Calculated properties

Formula & Space group & Case & Method & Remark & Result \\
\hline
F_O in amorphous Ga-Zn oxide (Ga:Zn = 5:1) & - & O site with O–Ga bonds of 1.81, 1.87 and 1.96 Å before defect formation, εF at the CBM, μ = ½E(F2) and ½E(O2) & DD-PBE0 & a learned potential made the glass; not checked against measurements; one site in one model & E_form, charge state +1 0.37 eV \\
alpha-Ti & P63/mmc & Mg migration by the vacancy mechanism, path: the lowest for long-range travel within one plane, on Ti's site, paired with a vacancy of Ti & DFT-PBEsol & a rival form or path lies close; it may have changed its form; this method missed its lab check & lowest migration barrier over all orientations with uniaxial stress along [100] giving +1% strain 0.549 eV \\
NaPd3H2 & Cmmm & r2SCAN-relaxed structure, c < a < b & LAK + Boltzmann transport with a constant relaxation time & the same calculation in r2SCAN missed its lab check on Hall coefficients for a constant mean free path; the mean Hall coefficient's sign depends on the scattering that is assumed; so anisotropic that a polycrystal's value can lie far from the mean & ordinary low-field Hall coefficient RH for B ∥ a at 295 K (negative for electrons) -2.15 ×10⁻¹⁰ m³/C; normal Hall coefficient at 295 K (low field along b, negative for n-type conduction) -1.75 ×10⁻¹⁰ m³/C; low-field ordinary RH (295 K, H ∥ c) -0.988 ×10⁻¹⁰ m³/C; orientationally averaged weak-field ordinary Hall coefficient at 295 K -1.63 ×10⁻¹⁰ m³/C \\
gaseous MnH2 & - & name: manganese dihydride & ωB97X-D3(BJ) & - & center–ligand internuclear distance R(Mn–H) 1.697 Å; bond angle ∠(H–Mn–H) 180 deg \\
Ru & P6_3/mmc & tensile axis ∥ [10-10], all other σij = 0 & DFT (r2SCAN) & - & volume strain εV in tension at ε = 15% 8.2 %; volume strain εV in tension at ε = 17.5% 9.2 %; volume strain εV in tension at ε = 20% 10.2 % \\
acid dissociation [NiCl2(H2O)4] ⇌ [NiCl2(OH)(H2O)3]⁻ + H⁺ in water & - & - & ωB97M-V/SMD//B3LYP-D4 with 12 explicit outer waters & this method missed its lab check; the method's mean absolute error on like measurements is 1.6 log units & pKa (25 °C) 10.2; standard reaction free energy ΔG° at 25 °C 58.2 kJ mol⁻¹ \\
amorphous In-Ga-Zn oxide (In:Ga:Zn = 3:1:1) & - & O atom (bonded to 1 In and 2 Ga; 2.50 Å from the defect) at an O vacancy holding two H (charge 0; as two H on metals; the missing O was bonded to 3 In and 1 Ga; nearest metals Ga at 1.8 Å, In at 2.3 Å, In at 2.7 Å, In at 2.7 Å and In at 3.4 Å) & DFT (r2SCAN) & not checked against measurements; a learned potential made the glass; with the core hole its sign may differ & initial-state oxygen 1s core-electron binding energy minus its mean value in the film without defects -0.34 eV; defect-induced initial-state shift in the O 1s binding energy of the same atom -0.56 eV \\
O (interstitial) at a grain boundary in RuAl (CsCl prototype, asymmetric Σ75, (3 -4 0)/(2 -11 10), 52.2°) & - & MLIP stability rank 41/127 (rank 1 most stable), solute coverage 0.75 atoms/nm² & DFT-PBEsol & not checked against measurements & E(segregated) − E(most stable site in bulk RuAl) -0.47 eV \\
Zr–Cd pair (neutral atoms, isolated) & - & lowest-energy electronic state found & scalar-relativistic r2SCAN & - & gap from the lowest to the next electron configuration found with the atoms 0.8 Å apart 0.41 eV; gap from the lowest to the next electron configuration found with the atoms 0.9 Å apart 0.62 eV; gap from the lowest to the next electron configuration found with the atoms 1 Å apart 0.85 eV; gap from the lowest to the next electron configuration found with the atoms 1.1 Å apart 0.90 eV; gap from the lowest to the next electron configuration found with the atoms 1.2 Å apart 0.81 eV; gap from the lowest to the next electron configuration found with the atoms 1.3 Å apart 0.61 eV \\
complex of added H and an N dangling bond (two Si nearest neighbors) in the vicinity of the Si3N4/Si(001) interface & - & distance from interface 2 into the amorphous Si3N4: 1.4 Å & hybrid DFT (HSE06) & one site in one model; shallow levels aren't counted; a lower structure may be missing & most stable charge state over the full Si bandgap 0.00 e \\
solution reaction H2O2 + Sn(OH)3(OSn(OH)3) → Sn(OH)3(OOH) + Sn(OH)4 (solvent: water) & - & 1 M undissociated species in pure water, implicit solvent only & ωB97M-V/C-PCM//B3LYP-D4 & checked against only a few measurements & Gibbs free energy of reaction at 25 °C 11.3 kJ mol⁻¹ \\
SiI3OCH(CH3)2 adsorbate on a Si/Ti-terminated (131) slab of C54-type TiSi2 (bulk axes a < b < c) & - & - & detailed balance with unit sticking on optB88-vdW//rev-vdW-DF2 & the same calculation in rev-vdW-DF2 missed its lab check on binding energies; an adsorbate has partly split; some starts fell apart, so it may be short-lived & log10 k_des(200 °C) in s⁻¹ -12.8; log10 k_des(300 °C) in s⁻¹ -7.4; log10 k_des(400 °C) in s⁻¹ -3.7 \\